Calculations on TlHgV2Br8 [P1] with DFT-HSE06 yield a theoretical energy gap of 0.76 eV.
With r2SCAN shifted to the HSE06 gap + spin-orbit coupling, we obtain for LaGaPo2 [R-3m] a theoretical absorption threshold measured from the band-gap energy of 0.87 eV, a threshold energy for direct absorption of 10 per micrometer of 1.72 eV, a direct-transition absorption coefficient α(589 nm) of 31 per μm and an ideal solar cell efficiency for a 0.5 μm thick absorber with direct absorption only of 5.4 %.
With DFT-r2SCAN, we obtain for Ca3SeO6 [P21/c] a CBM effective mass of 1.10 m_0.
With DFT-r2SCAN, we obtain for MgGa2Al [Pnma, orthorhombic] an elastic modulus c44 of 20.5 GPa, an elastic modulus c55 of 29.3 GPa and an elastic modulus c66 of 20.8 GPa.
With r2SCAN+U, we obtain for Na3MoF6 [P21/c] an average QTAIM atomic volume of Na of 8.2 Å3, an average QTAIM atomic volume of Mo of 12.7 Å3 and an average QTAIM atomic volume of F of 15.6 Å3.
Calculations on Mg3PtAg [Cmcm, orthorhombic] with DFT-r2SCAN yield an ε″ (interband, 3 eV) of 6.6 and an ε″ (interband, 5 eV) of 2.5.
Calculations on Cu6Al5 [Cmmm, orthorhombic] with DFT-r2SCAN yield an ε′(633 nm) of -0.99 and an imaginary part of the dielectric function at 633 nm of 35.
With DFT-r2SCAN, we obtain for CoZnSn [Pnma, orthorhombic] a density of states at the Fermi energy including spin-orbit interaction of 0.55 per eV per atom.
Calculations on Au2Zn4Sn [P42/mnm, tetragonal] with DFT-r2SCAN yield a plasma energy of 5.65 eV, an rms band velocity at the Fermi level of 8.32 ×10⁵ m/s, a resistivity–mean free path product (ρλ) of 13.9 ×10⁻¹⁶ Ω m², a minimum plasma frequency of 5.54 eV, a largest principal plasma frequency of 5.87 eV and a ρ_0λ along the best axis of 12.9 ×10⁻¹⁶ Ω m².
With DFT-r2SCAN, we obtain for the 119Sn Mössbauer spectrum of LiAuSn [P63/mmc] a chemical isomer shift of tin relative to SnO2 or CaSnO3 of 2.10 mm/s, a Sn quadrupole splitting of -1.62 mm/s, a V_zz(Sn) of 19.6 ×10²¹ V/m² and an EFG asymmetry parameter η at the Sn site of 0.00.
Calculations on Pt3AgB [C2/m, monoclinic] with DFT-r2SCAN yield a (ρλ)_max (worst transport axis) of 14.7 ×10⁻¹⁶ Ω m².
Calculations on Cs3Ca2PuO6 [C2/m, monoclinic] with DFT-r2SCAN yield a CBM effective mass of 9.80 m_0.